a-Al2O3 with a surface OH coverage of 7.2 per nm², reaction O-H* + AlMe3 → O-AlMe2* + CH4 (AlMe3 = trimethylaluminium) at a full inhibitor layer of bis(dimethylamino)dimethylsilane (bound by SiMe2(NMe2)2 + H* → SiC4H12N* + C2H7N; 1.8 per nm²), less one molecule per cell,, 1.11 nm² slab cell, gas phase at 10 Pa by transition-state theory on HSE06-D3(BJ)//r²SCAN+rVV10 (remark: not checked against measurements; one patch of a glass that a learned potential made; the slab has a lower form; with estimated vibrations) => log10 of the net turnover frequency in s⁻¹ at 150 °C, neglecting competing reactions 3.3, log10 of the net turnover frequency in s⁻¹ at 250 °C, neglecting competing reactions 4.4, log10 of the net turnover frequency in s⁻¹ at 350 °C, neglecting competing reactions 4.4
WBr5(ads) → WBr4(ads) + Br(ads) on Si-terminated tetragonal WSi2(112) by rev-vdW-DF2 (remark: this method missed its lab check; the barrier may be too low, as DFT didn't follow the whole path) => E_a from the adsorbed reactant 0.11 eV, E_TS relative to the gas-phase reactant -3.30 eV
indium gallium zinc oxide (InGaZnO4) in P2/m, no. 10, substitutional Pt impurity at the Ga site, Ga and Zn ordered in rows, charge 0, spin 1/2, about Cs symmetry, nucleus: Ga with 5 O at 1.91 to 2.02 Å, 3.14 Å from the atom with the most spin by DFT-HSE06 (remark: the isotropic part lacks core polarization) => gallium-69 contact hyperfine constant -27.2 MHz, b(⁶⁹Ga) (axial hf term, A∥ = a + 2b) 0.32 MHz
organosilicate glass (SiCOH) with one methyl group to each Si (modelled as Si22C22O33H66), one NH3 molecule, at one cell's bottleneck, centred 2.1 Å from the nearest atom of the undisturbed glass, closest contact H to H 2.14 Å, at the transition state by r²SCAN+rVV10 (remark: the glass is a bond-switching model; the gas only turns or shifts at the saddle; one of the path's saddles is unconfirmed, so the barrier may be too low; a lower path may be missing) => ω_harm of the guest (highest mode, fixed host) 3570 cm^-1, 2nd highest harmonic frequency of the guest (host atoms fixed) 3560 cm^-1, ω_harm of the guest (3rd highest mode, fixed host) 3440 cm^-1, harmonic wavenumber ν̃ of the 4th highest guest mode in a rigid glass matrix 1650 cm^-1, harmonic wavenumber ν̃ of the 5th highest guest mode in a rigid glass matrix 1630 cm^-1, harmonic wavenumber ν̃ of the 6th highest guest mode in a rigid glass matrix 1060 cm^-1